Computed values

fluorinated (-111) surface of monoclinic HfO2 with 18.3 fluorine atoms per square nanometer, one impact of a neutral 25 eV Ar atom, impinging along the normal, lateral distances 1.88 Å to F raised 1.8 Å above the top and 1.18 Å to F raised 1.2 Å above the top, 0 K slab, depths referenced to the host's top atom (positive below, negative above)
functional: r²SCAN molecular dynamics
remark: the total energy wasn't well conserved; one trajectory, not a mean
projectile kinetic energy Ek at time 1.2 fs: 25.01 eV
projectile kinetic energy Ek at time 7.1 fs: 24.89 eV
projectile kinetic energy Ek at time 13.1 fs: 23.79 eV
projectile kinetic energy Ek at time 19.3 fs: 18.79 eV
projectile kinetic energy Ek at time 22.1 fs: 15.34 eV
projectile kinetic energy Ek at time 27 fs: 10.66 eV

initially bare Si(100), with buckled dimers (p(2×2)), after adding 10.2 Cl per nm², one impact of a neutral 35 eV Ar atom, incident along the normal, aimed at a point 0.1 Å from the middle of the widest gap between the top atoms, on a line that passes 0.29 Å from Cl 1.1 Å below the top and 0.60 Å from Si 3.0 Å below the top, slab at 0 K, depths below the host's highest atom, negative above it
functional: r²SCAN molecular dynamics
remark: one trajectory, not a mean
projectile kinetic energy Ek at time 1 fs: 35.01 eV
projectile kinetic energy Ek at time 6 fs: 34.92 eV
projectile kinetic energy Ek at time 11 fs: 33.82 eV
projectile kinetic energy Ek at time 16.3 fs: 26.68 eV
projectile kinetic energy Ek at time 21.5 fs: 9.92 eV
projectile kinetic energy Ek at time 24.8 fs: 3.28 eV

(0001) face of β-Si3N4 with 6.0 × 10¹⁴ OH/cm² and 6.0 × 10¹⁴ NH/cm², one impact of a neutral 25 eV Ar atom, incidence along the normal, b = 0.96 Å to O at height 1.2 Å above the top and b = 1.84 Å to H at height 1.1 Å above the top, aimed 0.1 Å from the highest Si atom, slab at 0 K, depths referenced to the host's highest atom, positive below, negative above
functional: r²SCAN molecular dynamics
remark: the total energy wasn't well conserved; one trajectory, not a mean
projectile kinetic energy Ek at time 38.8 fs: 2.86 eV
projectile kinetic energy Ek at time 61.3 fs: 1.80 eV
projectile kinetic energy Ek at time 79.3 fs: 3.14 eV
projectile kinetic energy Ek at time 94.2 fs: 4.09 eV
projectile kinetic energy Ek at time 107.4 fs: 4.55 eV
projectile kinetic energy Ek at time 120.9 fs: 4.63 eV

a-SiO2 with F (reconstructed), one impact of a neutral 5 eV Cl atom, normal incidence, impact parameters 0.56 Å to F (1.4 Å deep) and 0.92 Å to Si (2.3 Å deep), slab at 0 K, depth measured from the topmost host atom, positive inward
functional: r²SCAN molecular dynamics
remark: the total energy wasn't well conserved; one trajectory, not a mean; a learned potential made the glass
projectile kinetic energy Ek at time 1.3 fs: 5.05 eV
projectile kinetic energy Ek at time 13.3 fs: 5.04 eV
projectile kinetic energy Ek at time 25.5 fs: 4.29 eV
projectile kinetic energy Ek at time 36.1 fs: 1.76 eV
projectile kinetic energy Ek at time 44.8 fs: 0.63 eV
projectile kinetic energy Ek at time 82.2 fs: 0.58 eV

bare TiN(100), one impact of a neutral 25 eV Cl atom, incident along the normal, aimed at a point 0.1 Å from the highest Ti atom, on a line that passes 0.10 Å from Ti 0.2 Å below the top and 0.10 Å from N 2.2 Å below the top, slab at 0 K, depths below the host's highest atom, negative above it
functional: r²SCAN molecular dynamics
remark: one trajectory, not a mean
projectile kinetic energy Ek at time 0.7 fs: 27.80 eV
projectile kinetic energy Ek at time 5.8 fs: 28.39 eV
projectile kinetic energy Ek at time 10.9 fs: 28.37 eV
projectile kinetic energy Ek at time 16.2 fs: 19.91 eV
projectile kinetic energy Ek at time 20.3 fs: 2.55 eV
projectile kinetic energy Ek at time 31.9 fs: 3.86 eV

GaN(0001), with three Cl for every four top Ga atoms, one impact of a neutral 35 eV Ar atom, incident along the normal, aimed at a point 0.1 Å from the middle of the widest gap between the top atoms, on a line that passes 0.89 Å from Ga 0.1 Å below the top and 0.96 Å from N 0.7 Å below the top, slab at 0 K, depths below the host's highest atom, negative above it
functional: r²SCAN molecular dynamics
remark: one trajectory, not a mean
projectile kinetic energy Ek at time 1 fs: 35.03 eV
projectile kinetic energy Ek at time 6 fs: 34.92 eV
projectile kinetic energy Ek at time 11 fs: 34.19 eV
projectile kinetic energy Ek at time 16.1 fs: 32.09 eV
projectile kinetic energy Ek at time 21.5 fs: 29.09 eV
projectile kinetic energy Ek at time 27 fs: 26.26 eV

bare amorphous Al2O3, one impact of a neutral 35 eV Ar atom, incident along the normal, aimed at a point 0.1 Å from the highest atom, which is O, on a line that passes 0.10 Å from O at the top and 1.49 Å from Al 0.5 Å below the top, slab at 0 K, depths below the host's highest atom, negative above it
functional: r²SCAN molecular dynamics
remark: the total energy wasn't well conserved; one trajectory, not a mean; a learned potential made the glass
projectile kinetic energy Ek at time 43.5 fs: 1.39 eV
projectile kinetic energy Ek at time 74.4 fs: 0.53 eV
projectile kinetic energy Ek at time 156.5 fs: 0.44 eV
projectile kinetic energy Ek at time 224.1 fs: 0.83 eV
projectile kinetic energy Ek at time 256.2 fs: 0.83 eV
projectile kinetic energy Ek at time 321.8 fs: 0.76 eV

clean Ge(100)-p(2×2) with buckled dimers, one impact of a neutral 50 eV Ar atom, normal incidence, b = 0.78 Å and 1.28 Å to Ge atoms at 3.0 Å and 4.4 Å below the top respectively, Ts = 0 K, depth counted from the highest atom of the host, positive below
functional: r²SCAN molecular dynamics
remark: one trajectory, not a mean
projectile kinetic energy Ek at time 0.8 fs: 50.03 eV
projectile kinetic energy Ek at time 5 fs: 50.01 eV
projectile kinetic energy Ek at time 9.2 fs: 49.87 eV
projectile kinetic energy Ek at time 13.4 fs: 49.29 eV
projectile kinetic energy Ek at time 17.6 fs: 47.51 eV
projectile kinetic energy Ek at time 22 fs: 43.06 eV